DFT results

- copper(III) fluoride (P6₃22), -1% isotropic strain within the (101̄0) plane: PBEsol frequency of the lowest Γ-point optical mode (negative values denote imaginary frequencies) 162.2 cm^-1
- In₂Al₃As₅ (I4̄m2), pressure: 1 GPa: r2SCAN frequency of the lowest Γ-point optical mode (negative values denote imaginary frequencies) 50.20 cm^-1
- Cu₂TlAlSe₄ (I4̄2m): r2SCAN frequency of the lowest Γ-point optical mode (negative values denote imaginary frequencies) 49.92 cm^-1
- MoRuSi (I4mm): PET-OMat-S (machine-learned potential) frequency of the lowest Γ-point optical mode (negative values denote imaginary frequencies) 169.7 cm^-1
- NaTl₃Br₄ (Cmmm): PBEsol frequency of the lowest Γ-point optical mode (negative values denote imaginary frequencies) 21.81 cm^-1, mean electronic dielectric constant ε_∞ 4.786, directionally averaged long-wavelength refractive index 2.188
- K₂BeO₂ (I4/mmm): BEEF-vdW frequency of the lowest Γ-point optical mode (negative values denote imaginary frequencies) 84.65 cm^-1
- Sr₂Cu (Pnnm): HISS frequency of the lowest Γ-point optical mode (negative values denote imaginary frequencies) 38.25 cm^-1
- Sb₂Se₂Te (R3̄m), pressure: 1.5 GPa: rev-vdW-DF2 frequency of the lowest Γ-point optical mode (negative values denote imaginary frequencies) 58.95 cm^-1
- MnCdZnO₃ (P3̄m1): r2SCAN (remark: not the ground state) frequency of the lowest Γ-point optical mode (negative values denote imaginary frequencies) 51.47 cm^-1
- Ag2In2STe3 (C2), at 1.5 GPa: LDA frequency of the lowest Γ-point optical mode (negative values denote imaginary frequencies) 24.19 cm^-1
- L12 NbRh₃, -3% isotropic strain within the (110) plane: PET-OMat-S (machine-learned potential) frequency of the lowest Γ-point optical mode (negative values denote imaginary frequencies) 134.6 cm^-1
- MgCdZn₂S₄ (R3m): r2SCAN frequency of the lowest Γ-point optical mode (negative values denote imaginary frequencies) 41.59 cm^-1, mean electronic dielectric constant ε_∞ 5.002, directionally averaged long-wavelength refractive index 2.236, birefringence (n_e − n_o) -0.002
- YInSc₂B₂N₆ (Cm): PBEsol frequency of the lowest Γ-point optical mode (negative values denote imaginary frequencies) -221.2 cm^-1
- β-molybdenum monoboride, under biaxial strain of +3.6% in the (100) plane, other dimensions fixed: MACE-MPA-0 (machine-learned potential) frequency of the lowest Γ-point optical mode (negative values denote imaginary frequencies) 115.1 cm^-1
- In₄HgSeTe₂ (P2/m), pressure: 2 GPa: PET-MAD-S 1.6 (machine-learned potential) frequency of the lowest Γ-point optical mode (negative values denote imaginary frequencies) 36.50 cm^-1
- Cu3Ga (I4/mmm): r2SCAN frequency of the lowest Γ-point optical mode (negative values denote imaginary frequencies) 144.4 cm^-1
- Ga₂B₂AsP₃ (Pm), using the Al₂B₂AsP₃ cell parameters: PBEsol frequency of the lowest Γ-point optical mode (negative values denote imaginary frequencies) 75.13 cm^-1
- In₅Sn (Cmmm): PBEsol frequency of the lowest Γ-point optical mode (negative values denote imaginary frequencies) 21.40 cm^-1, total EPC strength λ 1.177, 300 K electron mean free path 6.071 nm
- Zn₃InAlS₆ (R3m): rVV10 frequency of the lowest Γ-point optical mode (negative values denote imaginary frequencies) 28.82 cm^-1
- GaIn₃As₂BiSb (Cm): PET-OMat-S (machine-learned potential) frequency of the lowest Γ-point optical mode (negative values denote imaginary frequencies) 25.89 cm^-1
- Zr₂AgGa (P4/mmm): HSE06 frequency of the lowest Γ-point optical mode (negative values denote imaginary frequencies) 106.1 cm^-1
- potassium aluminate (Pna2₁): r2SCAN frequency of the lowest Γ-point optical mode (negative values denote imaginary frequencies) 65.66 cm^-1
- SnSi₃ (Pmn2₁): r2SCAN frequency of the lowest Γ-point optical mode (negative values denote imaginary frequencies) 69.44 cm^-1, orientation-averaged phonon thermal conductivity at 300 K 41.13 W m⁻¹ K⁻¹, mean phonon thermal conductivity κ_ph at 300 K, excluding phonon-isotope scattering 45.51 W m⁻¹ K⁻¹
- MnGa (P2₁3), using the MnSi cell parameters: PET-OMat-S (machine-learned potential) frequency of the lowest Γ-point optical mode (negative values denote imaginary frequencies) 116.3 cm^-1